Computed values

Task: estimate the DFT-PBEsol result for ordered Al₀.₅In₀.₅GaO₃ (space group P-3m1, No. 164).
Answer: lowest optical phonon frequency at Γ (imaginary shown as negative) 97.10 cm^-1, mean high-frequency relative permittivity 4.129, zero-frequency electronic refractive index (directional average) 2.032 and birefringence (n_e − n_o) 0.015

Task: estimate the PET-OMat-S (machine-learned potential) result for a 2D form of GeF₄.
Answer: lowest optical phonon frequency at Γ (imaginary shown as negative) 125.3 cm^-1

Q: What does EAM (force field) give for Al₂CuTi₂ (space group R3m, No. 160)?
A: The lowest optical phonon frequency at Γ (imaginary shown as negative) is 62.96 cm^-1.

Task: estimate the GFN1-xTB (tight binding) result for ordered AlAs₀.₈₇₅P₀.₁₂₅ (space group Pmm2, No. 25).
Answer: lowest optical phonon frequency at Γ (imaginary shown as negative) 43.71 cm^-1

Q: What does DFT-PBEsol give for CuAu-ordered InGaP2 (space group P-4m2) (+0.75% uniaxial strain along [110])?
A: The lowest optical phonon frequency at Γ (imaginary shown as negative) is 79.18 cm^-1.

Q: What does DFT-PBEsol give for a sheet of WSeTe (+1% biaxial strain in its plane)?
A: The lowest optical phonon frequency at Γ (imaginary shown as negative) is 139.8 cm^-1.

Task: estimate the PET-OMat-S (machine-learned potential) result for Al₂Sc₅N₇ (space group R-3m, No. 166).
Answer: lowest optical phonon frequency at Γ (imaginary shown as negative) 95.27 cm^-1

Task: estimate the DFT-PBE result for AlScIn₂O₄ (space group P-3m1, No. 164).
Answer: lowest optical phonon frequency at Γ (imaginary shown as negative) 39.82 cm^-1